First-principles data

When Nb₂V₂S₅Te₃ (space group Pm) is calculated with PBEsol+DMFT, the largest paramagnetic-state d-shell local moment at long times is 0.886 μ_B, the largest instantaneous d-shell moment m_inst is 1.974 μ_B and the quasiparticle mass enhancement factor m*/mb is 1.550.